Simulation summary

We ran RPBE//rev-vdW-DF2 on the reaction Si₃H₈* → SiH₃SiHSiH₃* + H* on Ru/Si-terminated CsCl-type RuSi(110) precovered with 12.3 O per nm² (simulation cell of 0.97 nm² in the surface plane) (remark: the surface itself rearranges; an adsorbed state may be short-lived; the layer rearranges into a lower form than its reference; the layer has a lower arrangement that the search missed; the barrier may be too high, as the path starts above the reactants' lowest state; counts from the reactant's rearranged layer; the top may be too high, as its layer is in a higher form than the reactant's; the search may have missed a lower arrangement of the layer; may include a further rebuilding of the surface; a lower path, on which other bonds change too, may exist) and found that its reverse barrier referenced to the products adsorbed separately is 0.87 eV. When the elementary step SiH₂I₂* → SiHI₂* + H* on TaSi₂(101̄2) (Si termination) with CH₃O pre-adsorbed at 7.9 per nm² (simulation cell of 1.53 nm² in the surface plane) is calculated with rev-vdW-DF2 (remark: this method missed its lab check on clean surfaces' barriers; the surface itself rearranges; the layer rearranges into a lower form than its reference; the layer has a lower arrangement that the search missed; counts from the reactant's rearranged layer; the top may be too high, as its layer is in a higher form than the reactant's; the search may have missed a lower arrangement of the layer; may include a further rebuilding of the surface), the reverse barrier referenced to the products adsorbed separately is 1.55 eV. When the surface reaction NH₃(ads) + Br(ads) → NH₂(ads) + HBr(ads) on Mo(321) bearing 6.3 preadsorbed Br per nm² (simulation cell of 1.11 nm² in the surface plane) is calculated with optB88-vdW//rev-vdW-DF2 (remark: the same calculation in rev-vdW-DF2 missed its lab check on clean surfaces' barriers), the reverse barrier referenced to the products adsorbed separately is 0.45 eV. We ran RPBE//rev-vdW-DF2 on the elementary step Si₃H₈* → SiH₃SiH₂* + SiH₃* on the Si-terminated C54-TiSi₂(111) slab bearing 3.7 N(CH₃)₂ species per nm² (simulation cell of 1.36 nm² in the surface plane) (remark: the layer rearranges into a higher form than its reference, and a lower one may exist; a lower path, on which other bonds change too, may exist) and found that its reverse barrier referenced to the products adsorbed separately is 1.08 eV. When SiH₃CH₃* → SiH₂CH₃* + H* on Cl-precovered, Si-terminated tetragonal WSi₂(112) (8.0 Cl/nm²) (simulation cell of 1.24 nm² in the surface plane) is calculated with rev-vdW-DF2 (remark: this method missed its lab check on clean surfaces' barriers; the surface itself rearranges; the layer rearranges into a higher form than its reference, and a lower one may exist; the layer rearranges into a lower form than its reference; the layer has a lower arrangement that the search missed; counts from the reactant's rearranged layer; the top may be too high, as its layer is in a higher form than the reactant's; may include a further rebuilding of the surface), the reverse barrier referenced to the products adsorbed separately is 1.63 eV. When the reaction Si₂H₆* + Br* -> SiH₃SiH₂* + HBr* on silicon-terminated NbSi₂(101̄2) precovered with 6.5 Br/nm² (simulation cell of 1.53 nm² in the surface plane) is calculated with r²SCAN+rVV10//rev-vdW-DF2 (remark: the same calculation in rev-vdW-DF2 missed its lab check on clean surfaces' barriers; the surface itself rearranges; the layer rearranges into a higher form than its reference, and a lower one may exist; an adsorbed state may be short-lived; the barrier may be too high, as the path starts above the reactants' lowest state), the reverse barrier referenced to the products adsorbed separately is 2.02 eV. When the reaction H2* → 2 H* on Ru(10-15) precovered with 1.2 cymene per nm² (1.69 nm² cell, cymene: p-cymene) is calculated with r²SCAN+rVV10//rev-vdW-DF2 (remark: the same calculation in rev-vdW-DF2 missed its lab check on clean surfaces' barriers; the top lies below the separated reactants or products), the reverse barrier referenced to the products adsorbed separately is 1.14 eV and the ETS − E(gas-phase reactant) is -1.03 eV. We ran RPBE//rev-vdW-DF2 on the elementary step SiH₂Cl₂* → SiHCl₂* + H* on CoSi₂(111) (Si termination) with CO pre-adsorbed at 3.6 per nm² (simulation cell of 1.12 nm² in the surface plane) and found that its reverse barrier referenced to the products adsorbed separately is 1.10 eV and its ETS − E(gas-phase reactant) is 1.21 eV.